monoclinic SnSi2O6 (space group C2)
functional: PBE+SOC
calculated minimum vertical band gap: 3.567 eV